formula	symmetry	functional	result
intermetallic Pt$_{2}$AuZn$_{4}$	Cmmm, orthorhombic	r2SCAN	states at Fermi level with spin-orbit coupling 0.25 per eV per atom
Ni3VTe4	P-43m	r2SCAN	states at Fermi level with spin-orbit coupling 0.53 per eV per atom
Sr$_{2}$Ir$_{3}$AgSb$_{4}$ (strontium iridium silver antimonide)	P-4m2, tetragonal	r2SCAN	states at Fermi level with spin-orbit coupling 0.49 per eV per atom
Y$_{2}$Rh$_{5}$B$_{2}$Sb	P4/mbm, tetragonal	r2SCAN	states at Fermi level with spin-orbit coupling 0.28 per eV per atom
BiAlS2	P3m1	r2SCAN+rVV10	states at Fermi level with spin-orbit coupling 0.14 per eV per atom
Ir3Ge4	Pnma	r2SCAN	states at Fermi level with spin-orbit coupling 0.13 per eV per atom
intermetallic BaAlSn	Pnma, orthorhombic	r2SCAN	states at Fermi level with spin-orbit coupling 0.25 per eV per atom
Hf3Rh4Zn	P4/mmm	r2SCAN	states at Fermi level with spin-orbit coupling 0.60 per eV per atom; cohesive energy with spin-orbit coupling 5.94 eV/atom